DFT results

Within r²SCAN, Ba3V2O3S4 (10-11) [P63] (BaS termination above S, from the bulk band edges) is found to have an electron affinity of 3.49 eV.
Within r2SCAN+rVV10, RbBaPS4 (100) [Pnma] (RbS2 termination above Ba, from the bulk band edges) is found to have an electron affinity of 2.34 eV.
BaTeSe3 (011) [Pnma] (Se termination above Ba) was studied in r2SCAN+rVV10, where its surface energy equals 0.34 J/m².
The Sn(Ga)–Ti(Ga) pair in β-Ga2O3 was studied in HSE, where its net spin moment (charge +2) equals 0 μB and its net spin moment (charge +1) equals 1 μB.
The point defect Li(Ga) in LiGaSi2O6 clinopyroxene [C2/c] was studied in r2SCAN with HSE06 band edges (remark: The perfect crystal gains by a distortion that a defect or a carrier set off in another calculation, so it is probably unstable at 0 K, and these numbers are for the undistorted form), where its emission width at 300 K (electron capture at charge -1) equals 0.80 eV.
The Te(P)–H(i) pair in zincblende GaP was studied in HSE, where its binding energy (positive if they attract) (Fermi level at mid-gap) equals 0.55 eV, its binding energy (positive if they attract) (Fermi level at the conduction band's bottom) equals 0.90 eV and its binding energy (positive if they attract) (between neutral defects) equals 2.18 eV.
The point defect In(Cd) in ordered Cd0.5Zn0.5Te [Cm] (position 2a, x/a = 0, y/b = 0, z/c = 0) was studied in HSE (remark: further charges may be stable), where its transition level above valence band (+1/-1) equals 1.75 eV and its transition level below conduction band (+1/-1) equals 0.09 eV.
defect chalcopyrite ZnGa2S4 (110) (half a plane of GaS2 termination above ZnGaS2, from the bulk band edges) was studied in r²SCAN, where its electron affinity equals 4.26 eV.
The (100) surface of Ta6S [C2/c] (ending in Ta over Ta and TaS) was studied in r²SCAN, where its outer atoms move out from slab middle (Ta) equals -0.29 Å.
The point defect Cl(O) in antipolar orthorhombic ZrO2 (8c site (0.13, 0.71, 0.37), most favorable growth conditions for this defect) was studied in r2SCAN with HSE06 band edges (remark: further charges may be stable), where its formation energy with Fermi level at valence band top (charge +1) equals -2.08 eV and its formation energy with Fermi level at valence band top (charge 0) equals 2.69 eV.
NiPdP (10-10) [P-62m] (Pd termination above P) was studied in r²SCAN, where its outer atoms move out from slab middle (Pd) equals -0.16 Å.
Ho5Mg24 (100) [I-43m] (2 Mg termination above 2 Ho) was studied in r²SCAN, where its outer atoms move out from slab middle (Mg) equals 0.03 Å.